DFT results

r2SCAN gives Ca$_2$CuO$_2$Br$_2$ (space group #139) an energy of formation of -2.17 eV per atom.

r2SCAN predicts that RuAt2 (space group Fd-3m) has a density of 8.83 g/cm³ and an energy above competing phases of 144 meV/atom.

r²SCAN+rVV10 gives Ca$_5$SiSb$_2$ (space group #62) a net moment of 0.00 μB per atom.

r2SCAN gives ScNbS$_2$ (space group #11) a density of 4.97 g/cm³, a cohesive energy of 5.64 eV/atom and a states at Fermi level of 0.36 per eV per atom.

r²SCAN+U predicts that Li$_3$FeO$_4$ (space group #121) has an energy of formation of -1.68 eV per atom.

r²SCAN+rVV10 gives ZnBe2Mn2S5 (space group P3m1) a largest atomic moment of 4.00 μB, a magnetisation of 0.00 T and a lead of parallel spins over the best other order of -243 meV per magnetic atom.

r2SCAN gives Li3MoCl6 (space group Cm) a calculated least direct gap of 2.38 eV.

r²SCAN+U predicts that SrMnTeO$_6$ (space group #149) (element: Li) has a mean binding energy of Li in the voids of 2.54 eV per atom, a mean voltage on filling with Li of 2.54 V, a swelling on filling with Li of 9.1 %, an energy above rivals once filled with Li of 32 meV per atom and a mean voltage of filling it with Li of 2.54 V.

r²SCAN+U predicts that super-tetragonal BiFeO$_3$ has a calculated least direct gap of 2.37 eV.

r2SCAN predicts that AgF$_3$ (space group #167) has a calculated least direct gap of 0.72 eV.

r2SCAN predicts that LaPtAl (space group #57) has an energy of formation of -1.07 eV per atom.

PBE gives MnSbO$_3$ (space group #15) an energy of formation of -1.37 eV per atom.

r2SCAN predicts that Gd$_2$Pd$_2$Pt$_5$ (space group #12) has a volume of 17.9 Å³ per atom.

r2SCAN predicts that a (110)-oriented surface of CsCl-type LaIn (space group #221) has a surface energy of 0.83 J/m².

r2SCAN gives NbVN$_2$ (space group #187) an energy of formation of -1.27 eV per atom.

r²SCAN+rVV10 gives LuTiO$_3$ perovskite a largest atomic moment of 0.65 μB, a magnetisation of 0.21 T and a lead of parallel spins over the best other order of 10 meV per magnetic atom.

r2SCAN gives BaMg$_4$CdP$_4$ (space group #164) a volume of 22.6 Å³ per atom.

r²SCAN+U gives Rb$_2$LiFeMo$_3$O$_{12}$ (space group #62) a density of 3.89 g/cm³ and an energy above competing phases of 1 meV/atom.

r2SCAN predicts that Cu$_2$CoSnSe$_4$ (space group #121) has a largest atomic moment of 2.27 μB, a magnetisation of 0.00 T and a lead of parallel spins over the best other order of -34 meV per magnetic atom.

r²SCAN+U gives BaCaCo$_2$O$_5$ (space group #99) a largest atomic moment of 2.75 μB, a magnetisation of 0.12 T, a size of the spin polarisation at Fermi level of 63 % and a lead of parallel spins over the best other order of -59 meV per magnetic atom.

HSE06 gives CsNaHfF6 (space group F-43m) an energy of formation of -3.54 eV per atom.

r²SCAN+rVV10 gives KInBr$_2$ (space group #11) a volume of 33.2 Å³ per atom.

r2SCAN predicts that Nb$_2$CS MAX phase has a net moment of 0.00 μB per atom.

r2SCAN gives K$_3$Co$_4$F$_{13}$ (space group #139) a density of 3.94 g/cm³, an energy above competing phases of 46 meV/atom and a cohesive energy of 4.12 eV/atom.